Computed values

At the HSE level, a neutral V_As center in monazite-type LaAsO4 (24-atom cell) shows a mean outward shift of the defect site's first shell of neighbours of -0.412 Å and a largest shift of a host atom of 1.459 Å.

In the lab, BaTiP2O8 (phase not stated) shows a band gap of 3.8 eV (298 K). According to DFT-LDA, BaTiP2O8 (space group P-3, no. 147) has a computed band gap of 3.0 eV.

According to HSE, the (100) Cu2ZnAl2 surface (space group Pmmn, no. 59) (4.1 Å film) has a computed band gap of 0.0 eV.

According to r²SCAN, a neutral Zr-on-Cr antisite in Zr2Ti2CrN5 (space group R3m) (40-atom cell) has a density of states within about 0.4 eV of the Fermi level of 0.322 states/eV per atom, a spin polarisation near the Fermi level of -4.46 % and a largest spin moment on one atom of 2.410 μB.

According to r²SCAN+rVV10, WReS2Se2 (space group Cm, no. 8) has a density of states within about 0.2 eV of the Fermi level of 0.430 states/eV per atom.

At the HSE level, the (11-20) ZnGa4As4S surface (space group R3m, no. 160) (6.0 Å film) shows a computed band gap of 1.1 eV.

At the GGA-PBEsol level, the (110) Heusler VCo2Ga surface (8.0 Å film) shows a density of states within about 0.2 eV of the Fermi level of 0.829 states/eV per atom, a spin polarisation near the Fermi level of 28.44 % and a largest spin moment on one atom of 0.474 μB.

According to optB88-vdW, the (10-10) MnIr3Al2 surface (space group P-3m1, no. 164) (3.7 Å film) has a density of states within about 0.2 eV of the Fermi level of 0.954 states/eV per atom, a spin polarisation near the Fermi level of 29.76 % and a largest spin moment on one atom of 3.311 μB.

At the GGA-PBEsol level, the (010) surface of In5NP3As (space group Cm) (6.1 Å film) shows an ionization energy of 5.1 eV.

According to HSE, ordered Cd0.25Zn0.75S (space group Cm, no. 8) has a lattice constant a of 14.50 Å, a lattice constant b of 3.906 Å and a lattice constant c of 6.793 Å.

According to HSE06@PBE, the (010) KCNSe surface (space group Pbcm, no. 57) (6.7 Å film) has an electron affinity of 1.7 eV.

According to MACE-MPA-0 (machine-learned potential), Zr8CrFe2Pt (space group C222, no. 21) has a highest zone-centre vibration of the computed cell of 192.5 cm⁻¹ and an energy of mixing from Zr8Fe3Pt and Zr8Cr3Pt in the C222 structure of 9.904 meV/atom.

According to HSE, the (100) CsRbTlSb surface (space group Imm2, no. 44) (4.6 Å film) has a computed band gap of 1.1 eV.

According to GGA-PBEsol, SrAg2GeS4 (space group I222) has a lowest optical phonon at the zone centre (negative if imaginary) of 50.09 cm⁻¹.

According to GGA-PBEsol, body-centered cubic V has a density of states within about 0.2 eV of the Fermi level of 1.738 states/eV per atom and a mean Fermi velocity of 4.076 10⁵ m/s.

At the WC level, Ni2HfGe2 (space group P4/nmm, no. 129) shows a density of states within about 0.2 eV of the Fermi level of 0.450 states/eV per atom.

At the MS-PBEl level, a neutral Ru-on-Ta antisite in LaTa2Ru3 (space group P4/mmm) (24-atom cell, from the pure elements) (remark: doubtful: it includes the strain energy of another functional's geometry) shows a defect formation energy of 2.2 eV.

According to r²SCAN+rVV10, the (100) surface of Ti3Pt2NiSi3 (space group Imm2) (8.1 Å film) has a work function of 4.2 eV.

According to LDA+U, a neutral F_i center in NiRhF6 (space group P312, no. 149) (24-atom cell) has a computed widest gap near the Fermi level of 0.581 eV and a computed gap between filled and empty levels of 0.000 eV.

According to GGA-PBEsol, a neutral V_S center (site 3 of 3) in Cd3Hg3S5Te (space group Cm, no. 8) (36-atom cell) has a mean outward shift of the defect site's first shell of neighbours of -0.279 Å and a largest shift of a host atom of 0.743 Å.

According to r²SCAN, CaMg4La5 (space group P4/mmm, no. 123) has a lattice constant a of 4.008 Å, a lattice constant c of 20.77 Å, a density of 4.141 g/cm³, a mean distance to the nearest neighbour of 3.470 Å and a shortest distance between two atoms of 3.403 Å.

At the optB86b-vdW level, Nb2SnTe6 (space group C2/m, no. 12) shows a density of states within about 0.4 eV of the Fermi level of 0.560 states/eV per atom.

At the r²SCAN+SOC level, Ta16Nb4C15S (space group Cm, no. 8) shows a density of states within about 0.4 eV of the Fermi level of 0.337 states/eV per atom.

According to r²SCAN, a neutral V_Si center (site 1 of 2) in ordered W1.5Mo0.5SiC3 (space group P3m1, no. 156) (48-atom cell, from the pure elements) has a defect formation energy of 4.1 eV.

At the r²SCAN+SOC level, a Sb_Sn center (site 1 of 3) in ordered Sn0.1875Ge0.8125 (space group Cm, no. 8) (1 in 6) (remark: doubtful: it includes the strain energy of another functional's geometry) shows a substitution energy of 0.2 eV.

According to DFT-LDA, a neutral V_Sb center (site 2 of 2) in a sheet of Sb2S3 (30-atom cell) has a computed widest gap near the Fermi level of 0.736 eV and a computed gap between filled and empty levels of 0.000 eV.

According to r²SCAN, Ag4InSnSb2 (space group Pmm2) has a density of states within about 0.4 eV of the Fermi level of 0.358 states/eV per atom.

According to r²SCAN, a Ga_Sn center in Cu2CdSnS2Se2 (space group Fmm2, no. 42) (1 in 4) has a substitution energy of -0.7 eV.

According to GGA-PBEsol, a neutral W_Co center (next to 2 Co, 6 Rh, 2 Ti and 2 W) in TiWRh3Co3 (space group P-4m2, no. 115) (32-atom cell, from the pure elements) has a defect formation energy of 1.0 eV.

According to HSE, a neutral V_Co center in a sheet of CoAlCl6 (32-atom cell) has an electron affinity of 7.8 eV.

According to DFT-LDA, the (100) MnFe2Pt8 surface (space group C2/m, no. 12) (13.3 Å film) has a net moment of 1.1 μB/atom.

At the HSE level, the (10-10) Y3Cu2In3 surface (space group P-62m, no. 189) (6.5 Å film) shows a computed band gap of 0.0 eV.